DFT results

compound; space group; theory; mass per unit volume [g/cm^3]; signed distance to the hull of all other phases (positive above) [meV per atom]; E_coh per atom [eV/atom]; total density of states (TDOS) at EF [per eV per atom]; measured
Mo3S4; No. 2; DFT-r2SCAN; 6.07; 75; 4.86; 0.34; Mo3S4 (R-3): density = 5.2 g/cm³ (X-ray density from lattice parameters)